{"compound": "homogeneous gas reaction in which Co(CH2CHCH2)(CO)3 and SiH2Cl2 swap ligands to yield CoCl(CO)3 and SiH2ClCH2CHCH2", "method": "ωB97X-D3(BJ)", "ΔS‡(298 K, 1 bar) relative to separated reactants on the singlet surface [J/(mol K)]": -175.1, "zero-point energy correction to the activation enthalpy from separated reactants (singlet pathway) [kJ mol⁻¹]": 1.7}
{"compound": "amorphous In-Ga-Zn oxide (In:Ga:Zn = 4:2:3)", "system": "O atom (bonded to 1 In, 1 Ga and 1 Zn at 1.89 to 2.08 Å), defect-free, quenched sample 1", "method": "r²SCAN", "remark": "such values missed their lab check; a learned potential made the glass", "electric quadrupole coupling constant C_Q of the O-17 nucleus [MHz]": -2.15, "asymmetry parameter of the nuclear quadrupole interaction": 0.84}
{"compound": "the gas-phase dissociative electron attachment e⁻ + IrOF → IrO⁻ + F", "method": "B2GP-PLYP-D3(BJ)//ωB97X-D3(BJ)", "remark": "not checked against measurements", "thermodynamic threshold (T = 0 K) [eV]": 3.33}
{"compound": "bare Co(0001)", "system": "reaction [C4H7O]* + HfCl4 → Cl* + [C4H7O]HfCl3* at a full inhibitor layer of butanal (bound by butanal → C4H7O* + ½ H2; 6.1 per nm²), less one molecule per cell,, 1.47 nm² cell, gas at 10 Pa", "method": "transition-state theory on rev-vdW-DF2//r²SCAN+rVV10", "remark": "not checked against measurements; from a constrained structure, not a true saddle; the product can fall back, so it assumes a further step that takes 1 s; the reference layer relaxed to a lower form; the top may be a constrained point on the way into the layer; with estimated vibrations", "log10(r_net / s⁻¹) per site at 150 °C, competing reactions neglected": -9.0, "log10(r_net / s⁻¹) per site at 250 °C, competing reactions neglected": -7.3, "log10(r_net / s⁻¹) per site at 350 °C, competing reactions neglected": -7.2}
{"compound": "m-zirconium oxide", "system": "Zr vacancy, net spin moment: 1 μB for charge -1, 0 μB for charge -2, metastable defect configuration for charge -1", "method": "HSE06 + one-dimensional multiphonon theory", "remark": "one charge is never the lowest (negative U); the host also self-traps holes; from an extrapolated curve; near or past the s-wave limit, so it only shows fast capture; such values missed their lab check badly, and real capture can be far faster", "σp (direct multiphonon, 300 K, q = -2) [cm²]": 1.5e-14, "σp (direct multiphonon, 150 K, q = -2) [cm²]": 2.1e-14, "σp (direct multiphonon, 450 K, q = -2) [cm²]": 1.4e-14, "hole capture coefficient Cp at 300 K by direct multiphonon capture, initial charge state -2 [cm³/s]": 9.8e-08, "apparent activation energy Eσ for hole capture at charge -2, from the cross-section near 300 K [eV]": -0.01}
{"compound": "α-AlF3(01-12) at its sixfold site", "system": "ligand transfer F* + SiHCl(CH3)2 → Cl* + SiHF(CH3)2, which hands Cl to a top Al atom (originally bonded to 6 F), 1.92 nm² cell", "method": "ωB97M-V//r²SCAN+rVV10", "remark": "r2SCAN+rVV10 missed its lab check on barriers; a lower path may exist; the barrier may be largely the molecule's release from another site; the saddle may be that of another motion", "activation barrier relative to the adsorbed state [eV]": 1.17, "transition-state energy relative to the separated reactants [eV]": 0.07, "reverse barrier from the adsorbed products [eV]": 1.69, "highest overall barrier between any state and a later state, with the desorption step counted [eV]": 1.55}
{"compound": "short-circuited W(110)/Hf0.5Zr0.5O2(001)/W(110) capacitor with a polar Pca2_1 film", "system": "8 cation planes thick, ordered alloy, bcc W strained to fit the film, abrupt single-domain model, polarization counted from cubic fluorite, with Y in place of all the outermost cations and 1/2 O removed for each outermost cation at its top interface, polarized toward the top interface, planes counted from the interface that the polarization points away from", "method": "r²SCAN+rVV10", "remark": "not checked against measurements", "out-of-plane polar displacement of cations relative to anions in cation layer 2 [Å]": 0.25, "out-of-plane polar displacement of cations relative to anions in cation layer 3 [Å]": 0.26, "out-of-plane polar displacement of cations relative to anions in cation layer 4 [Å]": 0.27, "out-of-plane polar displacement of cations relative to anions in cation layer 5 [Å]": 0.27, "out-of-plane polar displacement of cations relative to anions in cation layer 6 [Å]": 0.26, "out-of-plane polar displacement of cations relative to anions in cation layer 7 [Å]": 0.25}
{"compound": "BePd2", "space_group": "I4/mmm, no. 139", "system": "r2SCAN-relaxed structure", "method": "LAK + Boltzmann transport with a constant mean free path", "remark": "the same calculation in r2SCAN missed its lab check", "Hall carrier concentration nH at 295 K (from the magnitude of the mean RH) [×10²² cm⁻³]": 14.0, "μ_Hall/ℓ (T = 295 K, MFP ℓ in nm) [cm²/(V s)]": 0.483}
{"compound": "Hf0.5Zr0.5O2 + 3.12 at.% C (cation basis), orthorhombic Pbca, antipolar", "system": "fully relaxed, single Zr16Hf15CO64 SQS", "method": "r²SCAN", "remark": "not checked against measurements", "pseudocubic short-axis length [Å]": 5.036, "bpc (apc ≤ bpc ≤ cpc) [Å]": 5.086, "largest pseudocubic lattice parameter [Å]": 5.248}
{"compound": "O–Tl pair (neutral atoms, isolated)", "system": "pair energy minus the sum of the isolated-atom energies, lowest state found", "method": "scalar-relativistic CCSD(T)", "remark": "not checked against measurements; lacks spin-orbit coupling, which matters here", "energy relative to the separated atoms at R = 1.4 Å [eV]": 7.082, "energy relative to the separated atoms at R = 1.5 Å [eV]": 2.511, "energy relative to the separated atoms at R = 1.6 Å [eV]": -0.194, "energy relative to the separated atoms at R = 1.8 Å [eV]": -2.559}
{"compound": "gas-phase reaction YCp3(NCMe) → YCp3 + MeCN", "system": "NCMe: acetonitrile", "method": "ωB97M-V//PBE0-D3(BJ)", "remark": "not checked against measurements", "bond dissociation enthalpy, ΔH_298 [kJ mol⁻¹]": 63.1, "ΔG_rxn at 298 K and 1 bar [kJ mol⁻¹]": 22, "ΔG_rxn at 500 K and 1 bar [kJ mol⁻¹]": -9, "ΔG_rxn at 700 K and 1 bar [kJ mol⁻¹]": -38}
{"compound": "diamond cubic silicon", "system": "H-Sn pair (H_i–Sn_Si), charge 0, spin 1/2, about C3v symmetry, nucleus: Si with 4 Si at 2.35 to 2.36 Å, 6.02 Å from the atom with the most spin, mean of 3 alike", "method": "PBEsol on HSE06 geometries", "remark": "this charge is never the stable one; sensitive to the k-mesh; rough, as it's sensitive to the k-mesh; the isotropic part lacks core polarization", "²⁹Si Fermi contact term [MHz]": -4.64, "anisotropic ²⁹Si hyperfine constant b (A∥ = a + 2b) [MHz]": -1.39}
{"compound": "HfZrO4 (HZO)", "space_group": "Pc, no. 7", "system": "Zr vacancy, polar orthorhombic phase, Hf and Zr in alternate (001) planes, charge -3, spin 1/2, about C1 symmetry, nucleus: O with 2 Hf at 2.16 to 2.28 Å, 2 Zr at 2.17 to 2.28 Å and 1 O at 2.20 Å, 2.2 Å from the atom with the most spin", "method": "DD-PBE0 on HSE06 geometries", "remark": "this charge is never the stable one", "isotropic ¹⁷O hyperfine constant A_iso [MHz]": -50.9, "oxygen-17 anisotropic hyperfine constant b, defined by A∥ = a + 2b [MHz]": -30.1, "¹⁷O quadrupole coupling constant [MHz]": -2.48, "net spin within the atom's Voronoi cell [electrons]": 0.177}
{"compound": "polar orthorhombic (Pca21) HfO2 with Ca on 6.25% of the cation sites and compensating vacancies on 3.12% of the O sites", "system": "(001) film at 0% biaxial strain, one quasi-random Hf30Ca2O62 cell", "method": "r²SCAN", "remark": "not checked against measurements", "cell parameter a [Å]": 5.257, "lattice constant b [Å]": 5.034, "cell parameter c [Å]": 5.100}
{"compound": "atomic Br adsorbed on Si-terminated C54-TiSi2(111) precovered with 8.8 Br per nm²", "system": "1.36 nm² cell", "method": "rev-vdW-DF2", "remark": "the surface itself rearranges; the layer has a lower arrangement that the search missed; the search may have missed a lower arrangement of the layer; may include a further rebuilding of the surface; the layer is metastable", "Bader net charge Q_ads [e]": -0.51, "change in work function due to adsorption [eV]": -0.01, "highest harmonic wavenumber of the adsorbate [cm^-1]": 146}
{"compound": "a-HfO2/a-Al2O3 stack", "system": "O atom (bonded to 1 Al at 1.81 Å and 4 Hf at 2.06 to 2.71 Å; 2.3 Å from the defect's centre; 0.5 Å into the amorphous HfO2 from the interface) at an O vacancy (charge -1; spin moment 1 μB; 1.7 Å into the amorphous HfO2 from the interface) in a stack", "method": "PBEsol ΔSCF on HSE06 geometries", "remark": "atoms' shifts narrowly missed their lab check; one small model of the interface; the mean of any spin-split line; includes a wider rearrangement of the stack", "O 1s core-electron binding energy shift (ΔCEBE), zeroed at the interior average of the amorphous HfO2 film without the defect [eV]": 0.36}